{"compound": "trigonal La2Pd6Sn(10-11)", "space_group": "P-3m1, no. 164", "system": "7.7 Å slab", "method": "DFT-r2SCAN", "work function [eV]": 2.85}